Simulation summary

We ran HSE06-D3(BJ)//r2SCAN+rVV10 on the reaction SiH2Cl2(g) → SiH2Cl* + Cl* (dissociative adsorption) at the two atoms of one dimer (bare Si and bare Si) on Si(001)-(2×1):Br surface, apart from the reacting sites (A = 2.36 nm² per surface cell) (remark: not checked against measurements) and found that its ΔE_ads before reaction (negative if bound) is -0.86 eV and its reaction energy ΔE, separated reactants → product is -2.39 eV.
We ran r2SCAN+rVV10 on the etch step (*O)SiF3 + HCl(g) → *OH + SiClF3(g) (HCl breaking the last Si-O back bond; once the site has reacted with 1 HF) on low-quartz SiO2 (0001) surface capped with F at 9.7 atoms per nm² (simulation cell of 1.44 nm²) (remark: not checked against measurements) and found that its energy of adsorption before reaction (negative = favourable) is -0.22 eV, its ΔE (separated reactants → separated products) is 0.46 eV, its reaction energy from separated reactants to adsorbed products is 0.00 eV and its E_des of the gaseous product is 0.46 eV.